First-principles data

We ran rev-vdW-DF2 on an ordered monolayer of the carboxylic acid C7H6O2 (R-COOH → RCOO* + H*, R = phenyl, H* on a surface anion) on wurtzite ZnO, clean (101̄0) surface (molecules packed at 2.98 per nm², 1 to a cell) (remark: this kind of calculation missed its lab check) and found that its film thickness from the topmost atom of the uncoated substrate to the topmost atom of the monolayer, ignoring hydrogen is 4.6 Å.